{"compound": "Mg3N2", "space_group": "P-3m1", "method": "DFT-HSE06", "theoretical electronic band gap [eV]": 2.83, "experiment": "Mg3N2 (anti-bixbyite, Ia-3): band gap = 2.8 eV"}
{"compound": "KAuCdS2", "space_group": "P2/c", "system": "-0.5% uniaxial strain parallel to [100]", "method": "r²SCANh", "theoretical electronic band gap [eV]": 2.93}